{"formula": "ordered WRu3Si1.5Ge0.5", "sg": "I4mm, tetragonal", "xc": "DFT-PBEsol", "theoretical band gap [eV]": 0.0}